Calculated properties

| compound | symmetry | case | functional | remark | maximum zone-center phonon frequency (no LO-TO splitting) [cm-1] |
|---|---|---|---|---|---|
| Be2Cd2MgTe5 | I-4m2 | +3.38% shear strain between [001] and [110] | PBEsol | without LO-TO splitting | 460 |
| AsB2P | P-4m2 | +0.75% biaxial strain in the (100) plane | r²SCAN | without LO-TO splitting | 756 |
| Pd2Ta5 | I4/mmm | +0.8% biaxial strain in the (001) plane | MACE-MPA-0 (machine-learned potential) | without LO-TO splitting | 156 |
| La4NAsSb2 | P2/m | - | PET-OMAD-S (machine-learned potential) | without LO-TO splitting | 288 |
| Ba4BiAsO8 | Cmmm | on the lattice of Ba4BiSbO8 | r²SCAN | without LO-TO splitting | 597 |
| NiPt2W | Pmmm | - | EAM (force field) | without LO-TO splitting | 196 |
| GaN2Y | P2/m | - | PBEsol | without LO-TO splitting | 704 |
| Cu2LaNi3 | P6/mmm | - | PET-OMat-S (machine-learned potential) | without LO-TO splitting | 285 |
| Al2N3Sc | Imm2 | - | PBEsol | without LO-TO splitting | 673 |
| Pb2Se3Zn | Cc | on the lattice of Cd2ZnSe3 | SevenNet-0 (machine-learned potential) | without LO-TO splitting | 229 |
| AgCuGeS4Zn | I-4 | +3.38% shear strain between [110] and [001] | PBEsol | without LO-TO splitting | 363 |
| LiScSe2 | R-3m | - | PBEsol | without LO-TO splitting | 313 |
| AlMoV4 | P4/mmm | at 4 GPa | MACE-MPA-0 (machine-learned potential) | without LO-TO splitting | 350 |
| BeCd3Se2Te2 | Pmm2 | - | r2SCAN+D3(BJ) | without LO-TO splitting | 443 |
| Ta3Cr | P4/mmm | - | HSE06 | without LO-TO splitting | 275 |
| SbB4P3As2 | R3m | at 6 GPa | GFN1-xTB (tight binding) | without LO-TO splitting | 784 |
| Ag5Co | Cmmm | - | EAM (force field) | not the ground state; without LO-TO splitting | 191 |
| IrCuZnAl | I-4m2 | on the lattice of IrCuZnGa | PBEsol | without LO-TO splitting | 303 |
| L12 TiAl3 | Pm-3m | +1% uniaxial strain along [110] | vdW-DF3-opt1 | without LO-TO splitting | 347 |
| Cl4CsTlZn | I4mm | - | r²SCAN | without LO-TO splitting | 244 |
| CaAu2GeS4 | I222 | on the lattice of CaAg2GeS4 | PET-OMat-S (machine-learned potential) | without LO-TO splitting | 355 |
| Tl2HgSiSe4 | I-42m | +1.5% biaxial strain in the (100) plane | PBEsol | without LO-TO splitting | 385 |
| S2Se3Sn3Ti | P3m1 | - | rVV10 | without LO-TO splitting | 310 |
| Al4CoPt3 | R3 | - | PBEsol | without LO-TO splitting | 372 |